Simulation summary

Zn2SnO4 [P4122], interstitial As, with the pure elements as reservoirs by r2SCAN with HSE06 band edges (remark: a lower state may be missing; an unsure finite-size correction; not checked against measurements) => formation energy for E_F in the middle of the band gap 1.46 eV, equilibrium charge state for a mid-gap Fermi level 3 e
rhombohedral LaAlO3 [R-3c], Pb on Al's site, with the pure elements as reservoirs by rev-vdW-DF2 with HSE06 band edges (remark: not checked against measurements) => formation energy for E_F in the middle of the band gap 8.96 eV, equilibrium charge state for a mid-gap Fermi level 1 e